Computed values

compound & space group & theory & remark & result \\
\hline
InAsSe3 & Cmc21 & DFT-r2SCAN & signs depend on the cell's orientation & NLO coefficient d31 98.4 pm/V; NLO coefficient d33 -71.8 pm/V; NLO coefficient d32 -17.6 pm/V \\
orthorhombic ScZnAg2F7 & Imm2 & DFT-r2SCAN & signs depend on the cell's orientation & NLO coefficient d32 0.13 pm/V; NLO coefficient d33 0.13 pm/V; NLO coefficient d31 0.10 pm/V \\
tetragonal CuAg2PS4 & I-4 & DFT-r2SCAN & signs depend on the cell's orientation & NLO coefficient d31 24.3 pm/V; NLO coefficient d14 17.9 pm/V \\
half-Heusler RhZrSb & - & DFT-r2SCAN & signs depend on the cell's orientation & NLO coefficient d14 -32.6 pm/V \\
half-Heusler ZnLiP & - & DFT-r2SCAN & signs depend on the cell's orientation & NLO coefficient d14 -49.1 pm/V \\
ZnInF4 & P1 & DFT-r2SCAN & signs depend on the cell's orientation & NLO coefficient d22 -1.65 pm/V; NLO coefficient d16 -0.64 pm/V; NLO coefficient d11 -0.44 pm/V; NLO coefficient d33 0.31 pm/V; NLO coefficient d13 0.23 pm/V; NLO coefficient d12 -0.15 pm/V \\
tetragonal Cu2Sr2SeSF2 & P4mm & DFT-r2SCAN & signs depend on the cell's orientation & NLO coefficient d33 0.71 pm/V; NLO coefficient d31 0.01 pm/V \\
Sr3CaSn4O12 & Pm & DFT-r2SCAN & signs depend on the cell's orientation & NLO coefficient d11 0.38 pm/V; NLO coefficient d32 -0.37 pm/V; NLO coefficient d31 -0.21 pm/V; NLO coefficient d33 -0.20 pm/V; NLO coefficient d12 -0.09 pm/V; NLO coefficient d13 -0.09 pm/V \\
RhSi3P3 & P21 & DFT-r2SCAN & signs depend on the cell's orientation & NLO coefficient d22 49.2 pm/V; NLO coefficient d14 23.8 pm/V; NLO coefficient d23 -5.71 pm/V; NLO coefficient d16 -4.74 pm/V \\
tetragonal Mg5TeSe4 & I-4m2 & DFT-r2SCAN & signs depend on the cell's orientation & NLO coefficient d31 -4.42 pm/V \\
orthorhombic MgScO4B & Pmc21 & DFT-r2SCAN & signs depend on the cell's orientation & NLO coefficient d33 1.89 pm/V; NLO coefficient d31 -1.60 pm/V; NLO coefficient d32 0.56 pm/V \\
triclinic Ta2LaSrO3N3 & P1 & DFT-r2SCAN & signs depend on the cell's orientation & NLO coefficient d23 5.52 pm/V; NLO coefficient d22 -3.95 pm/V; NLO coefficient d12 -3.13 pm/V; NLO coefficient d16 -1.06 pm/V \\
tetragonal Cu2BiLaO2S2 & P4mm & DFT-r2SCAN & signs depend on the cell's orientation & NLO coefficient d31 75.2 pm/V; NLO coefficient d33 -47.3 pm/V \\
rhombohedral AlNb3As6O24 & R3 & DFT-r2SCAN & signs depend on the cell's orientation & NLO coefficient d33 -1.99 pm/V; NLO coefficient d11 -1.04 pm/V; NLO coefficient d22 0.58 pm/V; NLO coefficient d31 0.31 pm/V \\
Ta9VO25 & I-4 & DFT-r2SCAN & signs depend on the cell's orientation & NLO coefficient d14 -1.23 pm/V; NLO coefficient d31 -0.28 pm/V \\
monoclinic AlScCaSiO6 & C2 & DFT-r2SCAN & signs depend on the cell's orientation & NLO coefficient d23 -0.43 pm/V; NLO coefficient d22 -0.23 pm/V; NLO coefficient d14 -0.16 pm/V; NLO coefficient d16 0.05 pm/V \\